Formula, Space group, Theory, O adsorption energy (RPBE) [eV]
(100) iron germanide surface, "C2/m, monoclinic", RPBE, 0.135